rev-vdW-DF2 run on (CH₃)₂NNH₂ on Rh(111) finished: minimum adsorbate–surface N–Rh distance = 2.12 angstrom, C-N bond length of the adsorbed species = 1.48 angstrom, nitrogen–nitrogen bond length in the adsorbate = 1.49 angstrom